Simulation summary

* GaSe, 2D form: DFT-PBEsol lattice constant a 3.755 Å, mean distance to the nearest neighbour 2.456 Å, height between the outermost atoms 4.808 Å, mean distance from Ga to its 4 nearest neighbours 2.463 Å
* TiO2(B) (C2/m), (001) surface, 12.7 Å film: Buckingham (force field) surface energy 1.04 J/m² [observed: TiO2 (rutile, P42/mnm): mean surface energy = 2.2 J/m² (anhydrous surface)]
* hexagonal LiCo$_{2}$ (P6$_{3}$/mmc, hexagonal), Li$_{\mathrm{Co}}^{0}$ center (site 1 of 2), Li-rich environment, 36 atoms per supercell: PET-OMat-S (machine-learned potential) defect formation energy 0.67 eV
* hexagonal CoFe (11$\bar{2}$0) surface (P$\bar{6}$m2, hexagonal), thickness t = 7.5 Å: DFT-PBE work function 4.09 eV